PBEsol predicts that a Fe3Mn(010) slab [Cmmm] (3.9 Å film) (remark: doubtful) has an electron work function of 4.99 eV.